DFT results

compound & symmetry & case & method & remark & result \\
\hline
BaSrCdAs2 & Cmc21 & (100) surface, 9.0 Å film & HSEsol & - & electron affinity (EA) 2.86 eV \\
(0 0 1) SrPS$_{4}$ surface & P$\bar{1}$, #2 & 14.9 Å thick & DFT (r2SCAN) & - & electron affinity (EA) 3.56 eV \\
Co$_{2}$Cu$_{9}$Sb & P$\bar{3}$m1, #164 & - & DFT (r2SCAN) & not the ground state & ρ 8.982 g/cc; average nearest-neighbor distance 2.543 Å; a-axis lattice constant 5.230 Å; c-axis lattice parameter 6.335 Å; mean nearest-neighbour (NN) distance of antimony for a coordination number of 12 2.646 Å; mean nearest-neighbour (NN) distance of cobalt for a coordination number of 12 2.586 Å \\
W2Rh3Zn & P4/mmm & - & DFT (r2SCAN) & - & electronic DOS in a window of about ±0.2 eV centered on the Fermi energy 0.515 states/eV per atom \\
MoWNbTa & Cmm2, #35 & neutral Nb$_{\mathrm{Mo}}$ defect, 36-atom simulation cell & hybrid DFT (HSE06) & doubtful & electronic DOS in a window of about ±0.4 eV centered on the Fermi energy 0.613 states/eV per atom \\
CdPbBr$_{2}$I$_{2}$ & C2/m, #12 & - & HLE16 & - & theoretical largest spacing between adjacent energy levels near the Fermi level 3.393 eV; theoretical occupied-unoccupied gap 3.393 eV \\
HfK$_{2}$H$_{6}$ & P$\bar{6}$2m, #189 & - & TASK & - & theoretical bandgap 5.17 eV \\
Pd$_{3}$Te$_{4}$ & C2/m, #12 & - & r2SCAN+D3(BJ) & - & a-axis lattice constant 6.989 Å; lattice constant b 4.016 Å; c-axis lattice parameter 11.77 Å; ρ 8.512 g/cc; average nearest-neighbor distance 2.652 Å; mean nearest-neighbour (NN) distance of tellurium for a coordination number of 3 2.659 Å \\
Al$_{5}$RuSc & P4/mmm, #123 & Au$_{\mathrm{Ru}}$ defect, sublattice concentration 1/4 & DFT (LDA) & - & electronic DOS in a window of about ±0.4 eV centered on the Fermi energy 0.337 states/eV per atom \\
NbTaIn$_{2}$N$_{4}$ & P$\bar{6}$m2, #187 & C$_{\mathrm{N}}$ defect (next to 3 In and 3 Nb), x_C = 6.25% & DFT (r2SCAN) & - & electronic DOS in a window of about ±0.4 eV centered on the Fermi energy 0.162 states/eV per atom \\
Ag$_{6}$Zn$_{5}$Li$_{3}$ & Amm2, #38 & - & vdW-DF3-opt1 & doubtful: it includes the strain energy of another functional's geometry & mixing energy relative to Li$_{4}$Ag$_{3}$ and Zn$_{4}$Ag$_{3}$ in the I4/mmm structure -51.51 meV per atom \\
Mo2O3 & - & (10-11) film, about 10 Å thick & DFT-PBEsol & - & a-axis lattice constant 4.631 Å; lattice constant b 11.42 Å; average nearest-neighbor distance 1.987 Å; height difference Δz between the highest and lowest atoms 8.986 Å \\